First-principles data

## Gd3PdAl3Ge2 (#189)
DFT-r2SCAN results
mean Bader charge (Gd): 1.41 e
mean Bader charge (Pd): -2.66 e
mean Bader charge (Al): 0.82 e
mean Bader charge (Ge): -2.02 e

## Pd3AuSb (#15)
DFT-r2SCAN results
mean Bader charge (Pd): -0.13 e
mean Bader charge (Au): -0.21 e
mean Bader charge (Sb): 0.61 e

## Sr2HfMoO6 (#14)
r2SCAN+U results
mean Bader charge (Sr): 1.62 e
mean Bader charge (Hf): 2.66 e
mean Bader charge (Mo): 2.36 e
mean Bader charge (O): -1.38 e

## LaPd3Pt2 (#191)
DFT-r2SCAN results
mean Bader charge (La): 1.75 e
mean Bader charge (Pd): -0.20 e
mean Bader charge (Pt): -0.58 e

## Cs3InO3 (C2/m)
r2SCAN+rVV10 results
mean Bader charge (Cs): 0.80 e
mean Bader charge (In): 1.66 e
mean Bader charge (O): -1.35 e

## Nb5Ru6Pd (#71)
DFT-r2SCAN results
mean Bader charge (Nb): 1.27 e
mean Bader charge (Ru): -0.96 e
mean Bader charge (Pd): -0.58 e

## MgAu2Ge (P21/m)
DFT-r2SCAN results
mean Bader charge (Mg): 1.64 e
mean Bader charge (Au): -0.95 e
mean Bader charge (Ge): 0.26 e

## Hf2ZrNiPd3As4 (#6)
DFT-r2SCAN results
mean Bader charge (Hf): 1.70 e
mean Bader charge (Zr): 1.73 e
mean Bader charge (Ni): -0.17 e
mean Bader charge (Pd): -0.47 e
mean Bader charge (As): -0.88 e

## Y2Pt2Al (#15)
DFT-r2SCAN results
mean Bader charge (Y): 1.70 e
mean Bader charge (Pt): -2.25 e
mean Bader charge (Al): 1.10 e

## Tl2CN2 (#2)
r2SCAN+rVV10 results
mean Bader charge (Tl): 0.64 e
mean Bader charge (C): 1.69 e
mean Bader charge (N): -1.48 e

## YMnRu (#74)
DFT-r2SCAN results
mean Bader charge (Y): 1.51 e
mean Bader charge (Mn): -0.10 e
mean Bader charge (Ru): -1.40 e

## C19H17N3 (#2)
r2SCAN+rVV10 results
mean Bader charge (C): 0.10 e
mean Bader charge (H): 0.06 e
mean Bader charge (N): -0.97 e

## Sr2TmReO6 (Fm-3m)
DFT-r2SCAN results
mean Bader charge (Sr): 1.64 e
mean Bader charge (Tm): 2.14 e
mean Bader charge (Re): 2.59 e
mean Bader charge (O): -1.34 e

## CuNi2Se3 (#11)
r2SCAN+rVV10 results
mean Bader charge (Cu): 0.41 e
mean Bader charge (Ni): 0.36 e
mean Bader charge (Se): -0.38 e

## 1T-TaS2 (P-3m1)
r2SCAN+rVV10 results
mean Bader charge (Ta): 1.96 e
mean Bader charge (S): -0.98 e

## Ac2Te2S (#36)
r2SCAN+rVV10 results
mean Bader charge (Ac): 1.98 e
mean Bader charge (Te): -1.30 e
mean Bader charge (S): -1.37 e

## HoPtGa (#62)
DFT-r2SCAN results
mean Bader charge (Ho): 1.66 e
mean Bader charge (Pt): -1.77 e
mean Bader charge (Ga): 0.11 e

## TlNpSnCl6 (#163)
r2SCAN+U results
mean Bader charge (Tl): 0.80 e
mean Bader charge (Np): 2.11 e
mean Bader charge (Sn): 1.37 e
mean Bader charge (Cl): -0.71 e

## AgCuAl2Te4 (#82)
r2SCAN+rVV10 results
mean Bader charge (Ag): 0.12 e
mean Bader charge (Cu): 0.24 e
mean Bader charge (Al): 1.98 e
mean Bader charge (Te): -1.08 e

## CrMn2SnN (P4/mmm)
DFT-r2SCAN results
mean Bader charge (Cr): 0.84 e
mean Bader charge (Mn): 0.80 e
mean Bader charge (Sn): -0.76 e
mean Bader charge (N): -1.69 e

## Ba2TiAs3 (#63)
r2SCAN+rVV10 results
mean Bader charge (Ba): 1.31 e
mean Bader charge (Ti): 1.46 e
mean Bader charge (As): -1.36 e

## C17H10BrNO4 (#4)
r2SCAN+rVV10 results
mean Bader charge (C): 0.12 e
mean Bader charge (H): 0.10 e
mean Bader charge (O): -0.83 e
mean Bader charge (N): 0.45 e
mean Bader charge (Br): -0.09 e

## KNbOCl4 (#5)
r2SCAN+rVV10 results
mean Bader charge (K): 0.87 e
mean Bader charge (Nb): 2.60 e
mean Bader charge (O): -1.04 e
mean Bader charge (Cl): -0.60 e

## Ca3Cu2O4F2 (#139)
r2SCAN+U results
mean Bader charge (Ca): 1.61 e
mean Bader charge (Cu): 1.09 e
mean Bader charge (O): -1.32 e
mean Bader charge (F): -0.87 e

## YbHg (#221)
DFT-r2SCAN results
mean Bader charge (Yb): 1.33 e
mean Bader charge (Hg): -1.33 e

## Ca2Au2Bi (#127)
r2SCAN+rVV10 results
mean Bader charge (Ca): 1.41 e
mean Bader charge (Au): -1.14 e
mean Bader charge (Bi): -0.54 e

## Tl8Po3 (#12)
r2SCAN+rVV10 results
mean Bader charge (Tl): 0.21 e
mean Bader charge (Po): -0.57 e

## CuTiSnS4 (Imma)
DFT-r2SCAN results
mean Bader charge (Cu): 0.61 e
mean Bader charge (Ti): 1.79 e
mean Bader charge (Sn): 1.54 e
mean Bader charge (S): -0.99 e

## Ra2OsO5(OH) (#8)
DFT-r2SCAN results
mean Bader charge (Ra): 1.69 e
mean Bader charge (Os): 2.69 e
mean Bader charge (O): -1.10 e
mean Bader charge (H): 0.56 e

## Mg3WN3 (#63)
DFT-r2SCAN results
mean Bader charge (Mg): 1.70 e
mean Bader charge (W): 1.00 e
mean Bader charge (N): -2.04 e

## ordered Cs0.8Rb0.2F (#87)
DFT-r2SCAN results
mean Bader charge (Cs): 0.89 e
mean Bader charge (Rb): 0.89 e
mean Bader charge (F): -0.89 e

## BaMg3Si2 (#12)
DFT-r2SCAN results
mean Bader charge (Ba): 1.20 e
mean Bader charge (Mg): 1.44 e
mean Bader charge (Si): -2.75 e